DFT results

Li7TaO6 (R3), Pt substituting for Li (site 1 of 3), 1 in 28 by HSE → calculated largest energy gap near the Fermi level 2.566 eV, calculated HOMO-LUMO energy gap ΔEHL 2.566 eV, total magnetization of the cell 1 μ_B, highest spin magnetic moment among all atomic sites 0.683 μ_B
Sr2Sb2Te (I4/mmm), (100) surface, 8.6 Å film by GGA-PBEsol → surface energy per unit area 0.55 J/m^2
Sc2Te (C2/m), (100) surface, 22.5 Å film by DFT-LDA → D(E) averaged from about 0.2 eV below to about 0.2 eV above EF 1.109 states/eV per atom
orthorhombic ordered W0.5Mo0.5S1.5Se0.5 (Pmn2_1), 2D sheet, 3 layers by rVV10 → directionally averaged hole effective mass (harmonic mean) 0.999 m_0
wurtzite ZnO (P63mc), Zr substituting for Zn, 1 in 18 by DD-r2SCANH → calculated HOMO-LUMO energy gap ΔEHL 0.000 eV
trigonal ordered TiTa0.5Nb0.5C (P3m1), Hf incorporated on the Ta sublattice (site 1 of 2), 25% Hf by LDA+SOC → D(E) averaged from about 0.4 eV below to about 0.4 eV above EF 0.787 states/eV per atom
tetragonal Au3 V2(110) (P4/nmm), 4.6 Å film by GGA-PBEsol (remark: not the ground state) → mean nearest-neighbor separation 2.541 Å, z_max − z_min of the slab's atomic positions 2.684 Å, smallest interatomic separation 2.155 Å
monoclinic Al2 Ge1 La8(001) (C2/m), 6.7 Å film by r2SCAN+SOC → electron work function 3.05 eV
InPb2I5 (Fmmm), Zn substituting for In, 1 in 4 by WC → total magnetization of the cell 1 μ_B, highest spin magnetic moment among all atomic sites 0.346 μ_B
trigonal Hf2 S3 Se3 Zr1 (P31m), 2D sheet, 1 layer by HSE06+D3 (remark: doubtful) → electron affinity χ 4.92 eV
trigonal Al3 B1 N2 P2(11-20) (P3m1), 8.2 Å film by GGA-PBEsol → ionization energy 4.90 eV
hexagonal Co1 Sb3 Zr5 (P6_3/mcm) by HSE12s → D(E) averaged from about 0.4 eV below to about 0.4 eV above EF 0.553 states/eV per atom
rhombohedral titanium sesquisulfide (Ti2S3) (R-3), Co incorporated on the Ti sublattice (site 2 of 3), 1 in 12 by BLYP (remark: doubtful) → total magnetization of the cell 1.822 μ_B
trigonal Mo2 N4 Ru1 Ti1 (P-3m1) by r²SCAN → D(E) averaged from about 0.4 eV below to about 0.4 eV above EF 0.606 states/eV per atom
gadolinium diboride (GdB2), (11-20) slab, about 8 Å thick, with Y for the outermost Gd by r²SCAN → D(E) averaged from about 0.2 eV below to about 0.2 eV above EF 0.375 states/eV per atom, degree of spin polarisation around EF -26.45 %, highest spin magnetic moment among all atomic sites 7.128 μ_B
tetragonal La1 Ni4 Zn2(100) (I4/mmm), 9.3 Å film by GGA-PBEsol → calculated band gap 0.00 eV
monoclinic Al1 Ga1 S1 Se2 (Cc) by PET-OMAD-S (machine-learned potential) → arithmetic mean of the Voigt and Reuss shear moduli 20.24 GPa, polycrystalline Young's modulus (Hill) 49.53 GPa, Poisson's ratio (Voigt–Reuss–Hill average) 0.223, longitudinal acoustic velocity (polycrystalline average) 3.743 km s⁻¹, transverse wave speed cT in a polycrystalline solid 2.234 km s⁻¹, elastic Debye temperature θD 257.1 K
C2 F3 Sc4, N incorporated on the C sublattice in a sheet, 1 in 8 by DFT-LDA → electron work function 4.42 eV
HfNiGe (Pnma) by PET-OMat-S (machine-learned potential) → cell volume per atom 15.4 Å3/atom
rhombohedral Mg3 Rh4 Ti1 (R-3m) by GGA-PBEsol → formation enthalpy -0.61 eV per atom
cubic Al1 Fe1 Ir1 Nb1(110) (F-43m), 4.3 Å film by HSE → D(E) averaged from about 0.2 eV below to about 0.2 eV above EF 0.334 states/eV per atom, degree of spin polarisation around EF 14.38 %, highest spin magnetic moment among all atomic sites 2.887 μ_B
orthorhombic ordered Hf1.25Zr0.75N2O (Imm2) by HSE → cell volume per atom 17.4 Å3/atom
Pd2Te3, (10-10) film, about 11 Å thick, with Se for the outermost Te by GGA-PBEsol → electron work function 5.17 eV
Y6Rh5Pd (Cmmm), (010) surface, 7.2 Å film by GGA-PBEsol (remark: doubtful) → D(E) averaged from about 0.2 eV below to about 0.2 eV above EF 0.565 states/eV per atom
monoclinic Sb1 Sc1 Se2 Te1 (Cm) by mBEEF → directionally averaged hole effective mass (harmonic mean) 0.286 m_0
Mg2VIn3S8 (R-3m) by GGA-PBEsol → D(E) averaged from about 0.4 eV below to about 0.4 eV above EF 0.267 states/eV per atom, degree of spin polarisation around EF 99.56 %, highest spin magnetic moment among all atomic sites 1.720 μ_B
trigonal Ba1 S3 Y2 (P-3m1), Sc incorporated on the Y sublattice, 1 in 8 by BEEF-vdW → D(E) averaged from about 0.4 eV below to about 0.4 eV above EF 0.414 states/eV per atom
monoclinic Ge1 N3 Y1 Zn1 (Cc) by HSEsol → calculated largest energy gap near the Fermi level 3.498 eV, calculated HOMO-LUMO energy gap ΔEHL 3.498 eV
BaSrTe2 (P4/mmm), (110) surface, 17.0 Å film by GGA-PBEsol → calculated band gap 1.51 eV
tetragonal Au1 N1 Pt1 Sr2 (P4/mmm), neutral N monovacancy, 30-atom cell by HSE → D(E) averaged from about 0.4 eV below to about 0.4 eV above EF 0.335 states/eV per atom
Ti4Pt3NiGe4 (R3m), Co substituting for Ni, 1 in 4 by HSE (remark: doubtful: the k-mesh, or the interpolation on it, may be too coarse) → calculated largest energy gap near the Fermi level 1.178 eV
rhombohedral Cr1 Ga1 O6 V2 (R3), Ni incorporated on the vanadium sublattice (site 1 of 2), 1 in 8 by r²SCAN → total magnetization of the cell 3 μ_B, highest spin magnetic moment among all atomic sites 2.485 μ_B